| crystal | system | theory | remark | result |
|---|---|---|---|---|
| gaseous AlMe3⁺ | doublet, cation of: trimethylaluminium (TMA) | ωB97X-D3(BJ) | - | vibrational zero-point energy 2.848 eV |
| SiI4 adsorbed on Si-terminated TiSi2(111) (Strukturbericht C54) | - | optB88-vdW//rev-vdW-DF2 | the same calculation in rev-vdW-DF2 missed its lab check on binding energies | ΔG_ads (harmonic approximation, 200 °C, 10 Pa) 0.44 eV; ΔG_ads (harmonic approximation, 300 °C, 10 Pa) 0.70 eV; ΔG_ads (harmonic approximation, 400 °C, 10 Pa) 0.96 eV |